According to rSCAN, a wurtzite AlP(10-10) slab (13.5 Å thick layer) (remark: doubtful: it includes the strain energy of another functional's geometry) has a surface energy of 0.91 J/m².

At the SevenNet-0+D3(BJ) (machine-learned potential) level, monoclinic CSi2N4 [P21/m] shows a formation energy of -0.54 eV per atom.

At the PBE level, a trigonal Al3PAsSb(11-20) slab [P3m1] (6.2 Å thick layer) shows a mean distance to the nearest neighbour of 2.452 Å, a distance between the film's outermost nuclei of 5.008 Å and a shortest distance between two atoms of 2.343 Å.

According to PET-OMat-S (machine-learned potential), rhombohedral Ga2In3AsSb4 [R3m] has a volume of 32.5 Å³ per atom.

At the LAK level, HfPtSi2 [Pmn21] shows a density of states within about 0.4 eV of the Fermi level of 0.315 states/eV per atom.

At the r2SCAN level, substitutional O on the N site (site 1 of 2) in rhombohedral Hf5CN4 [R-3m] (8.33% O doping) shows a density of states within about 0.4 eV of the Fermi level of 0.267 states/eV per atom.

According to PBEsol, orthorhombic Ga3As2Sb [Imm2] has a lattice constant a of 4.113 Å, a lattice constant b of 12.33 Å, a lattice constant c of 5.805 Å, a density of 5.425 g/cm³, a mean distance to the nearest neighbour of 2.480 Å and a shortest distance between two atoms of 2.455 Å.

According to vdW-DF-cx, substitutional Pb on the In site in rhombohedral Ga2AlInO6 [R3] (1 of 4 replaced) has a net spin moment of the cell of 0.926 μB and a largest spin moment on one atom of 0.223 μB.

According to HSE06, a (001) film of Sc2SnO5 (about 10 Å thick (on the ordered crystal's own axes)) has an ionization potential of 6.45 eV.

According to r2SCAN, monoclinic Ni4Pt3Fe5 [Pm] has a density of states within about 0.4 eV of the Fermi level of 0.692 states/eV per atom, a spin polarisation near the Fermi level of -57.37 % and a largest spin moment on one atom of 3.143 μB.

According to PBE, a neutral Cd-on-As antisite defect in tetragonal CdPt5As [P4/mmm] (28-atom simulation cell) (remark: doubtful) has a density of states within about 0.4 eV of the Fermi level of 0.605 states/eV per atom.

At the r2SCAN+D3(BJ) level, BiSb3S2Te4 [Cm] (remark: doubtful: the gap is so narrow that the bands may be inverted) shows a mean electron effective mass of 0.18 electron masses.

According to LDA, a 2D slab of CuTe has a work function of 4.53 eV.

At the LDA level, substitutional Zn on the Al site (site 1 of 2) in monoclinic AlGaInAs3 [Pm] (1 of 4 replaced) shows a calculated widest gap near the Fermi level of 0.216 eV and a calculated gap between filled and empty levels of 0.000 eV.

According to PBEsol, a neutral Si-on-C antisite defect (next to 1 Hf and 3 Si) in hexagonal HfSiC2 [P63mc] (32-atom cell, μi = μi(pure element)) has a formation energy of 0.74 eV.

At the PBEsol level, an orthorhombic NiCo5Fe6(010) slab [Cmmm] (17.8 Å thick layer) shows a work function of 4.94 eV.